Computed values

α-O3SiSr in C2/c by r2SCAN+rVV10 → modulus of elasticity in shear 45 GPa, Young's modulus 115 GPa
HRb3S2 in P21/c by r2SCAN+rVV10 → modulus of elasticity in shear 6 GPa, Young's modulus 17 GPa
Y2MoO5 in Pnma by DFT-r2SCAN → modulus of elasticity in shear 107 GPa, Young's modulus 272 GPa
Ca2Ag3 in Cmce by DFT-r2SCAN → modulus of elasticity in shear 18 GPa, Young's modulus 47 GPa
PtTl in P63/mmc by r2SCAN+rVV10 → modulus of elasticity in shear 31 GPa, Young's modulus 86 GPa
V6FeNi in Pm-3 by DFT-r2SCAN → modulus of elasticity in shear 108 GPa, Young's modulus 274 GPa
H2Ti3 in Immm by DFT-r2SCAN → modulus of elasticity in shear 44 GPa, Young's modulus 118 GPa
Sc2GaVO6 in Ibca by r2SCAN+U → modulus of elasticity in shear 81 GPa, Young's modulus 214 GPa
AgGa2 in P4/mmm by r2SCAN+rVV10 → modulus of elasticity in shear 27 GPa, Young's modulus 72 GPa
CdPd3 in I4/mmm by DFT-r2SCAN → modulus of elasticity in shear 46 GPa, Young's modulus 124 GPa
HgCd2 in I4/mmm by r2SCAN+rVV10 → modulus of elasticity in shear 14 GPa, Young's modulus 39 GPa
AuCsNa2S2 in Pnnm by r2SCAN+rVV10 → modulus of elasticity in shear 9 GPa, Young's modulus 25 GPa